First-principles data

crystal & symmetry & system & functional & remark & result \\
\hline
Mo$_6$CoNb$_2$ & C2/m, No. 12 & - & SevenNet-l3i5 (machine-learned potential) & - & B$_0$ 239 GPa \\
LuYN$_2$ & P-3m1, No. 164 & at 8 GPa & r2SCAN meta-GGA & - & average volume per atom 13.5 Å³/atom \\
Re$_2$S$_2$SeTe & - & 2D form & r2SCAN meta-GGA & - & mean NN distance 2.455 angstrom; thickness d from the bottommost to the topmost atom 3.330 angstrom; length of lattice vector a 3.172 angstrom; b lattice parameter 5.990 angstrom; mean distance between the rhenium site and the 6 closest atoms 2.519 angstrom \\
GaAlBi$_2$ScN$_5$ & Cm, No. 8 & - & HSE06 hybrid DFT & - & average electron effective mass 0.54 m0 \\
Au$_4$In$_2$SbAs & I4/mmm, No. 139 & - & DFT-LDA & doubtful & average DOS within approximately ±0.2 eV of the Fermi level 0.446 states/eV per atom \\
Ni$_7$W & Fm-3m, No. 225 & - & AM05 & - & average DOS within approximately ±0.2 eV of the Fermi level 1.109 states/eV per atom; maximum local spin moment 0.003 μ_B \\
ZrHf$_4$SSe$_9$ & P3m1, No. 156 & - & rVV10 & - & E$_{form}$ -1.32 eV atom⁻¹ \\
Ga$_3$Ni$_4$In & R-3m, No. 166 & +4.5% uniaxial deformation along [11-20] & PET-OMat-S (machine-learned potential) & - & elastic strain energy 8.864 meV per atom; σ$_{uniaxial}$ (tensile > 0) 4.703 GPa \\
Mg4Pt2PdAg & R-3m & - & PET-OMat-S (machine-learned potential) & - & average volume per atom 16.5 Å³/atom \\
AlGa4NP4 & R3m & - & PET-OMAD-S (machine-learned potential) & - & G$_{VRH}$ 45.45 GPa; Young's modulus E in the Hill approximation 116.9 GPa; elastic tensor component C$_{11}$ 151.5 GPa; elastic tensor component C$_{12}$ 63.09 GPa; elastic tensor component C$_{13}$ 49.46 GPa; elastic tensor component C$_{33}$ 191.6 GPa \\
Mo$_4$ZrHfO$_{16}$ & C2, No. 5 & at 20 GPa & B3PW91 & - & calculated band gap 4.54 eV \\
Ni5Cu & P-6m2 & -0.75% biaxial strain in the (0001) plane & DFT-LDA & - & net magnetization 0.43 μB per atom \\
BaMgTe2 & P4/mmm & - & TASK & - & average electron effective mass 0.28 m0 \\
Pt$_2$Pu$_2$Ge & P4/mbm, No. 127 & - & DFT-LDA & not the ground state & average volume per atom 19.9 Å³/atom \\
Pb$_7$Se$_5$Te$_2$ & R3m, No. 160 & - & r2SCAN meta-GGA & - & average electron effective mass 0.38 m0 \\
In$_2$Ni$_5$ & Cccm, No. 66 & ε$_{biax}$ = +3% in the (001) plane & HSE12s & - & average DOS within approximately ±0.4 eV of the Fermi level 0.481 states/eV per atom; elastic strain energy 17.08 meV per atom; half-trace of the in-plane stress tensor (compression negative) 6.539 GPa \\
PtSnSSe$_3$ & Pm, No. 6 & - & rVV10 & - & E$_{form}$ -0.38 eV atom⁻¹ \\
AlAgGeS$_4$ & I-4, No. 82 & +2% [001] uniaxial strain, lateral dimensions fixed & r2SCAN meta-GGA & - & harmonic mean of the directional hole effective masses 1.339 m0; median of the optical transition energies 6.430 eV; elastic strain energy 1.456 meV per atom; σ$_{uniaxial}$ (tensile > 0) 1.060 GPa \\
Cd$_3$BeS$_4$ & P-43m, No. 215 & - & GW (G0W0@r²SCAN) & - & calculated band gap 2.94 eV \\
Ir$_2$TiSc & P4/mmm, No. 123 & - & DFT (PBEsol) & - & average volume per atom 15.5 Å³/atom \\
Cd$_2$AgPt$_3$ & P4/mmm, No. 123 & - & r2SCAN meta-GGA & - & calculated band gap 0.00 eV \\
Cu2MnSiS3Se & Cm & on the lattice of Cu2CdSiS3Se & DFT (PBEsol) & - & G$_{VRH}$ 28.59 GPa; Young's modulus E in the Hill approximation 75.09 GPa; maximum local spin moment 4.077 μ_B; Poisson's ratio (Voigt–Reuss–Hill average) 0.313; longitudinal sound velocity v$_l$ (polycrystalline) 5.065 km/s; transverse elastic wave velocity in the polycrystal 2.642 km/s \\
Pb$_3$Cd$_2$O$_8$ & C2/m, No. 12 & - & PET-OMat-S (machine-learned potential) & - & B$_0$ 86 GPa \\
Zn$_3$S$_2$Se & P6$_3$mc, No. 186 & at 6 GPa & DFT (PBEsol) & - & wavenumber of the lowest-lying optical phonon at the Brillouin zone centre (negative if imaginary) 34.57 cm-1; average high-frequency dielectric constant 6.384; mean long-wavelength refractive index 2.527 \\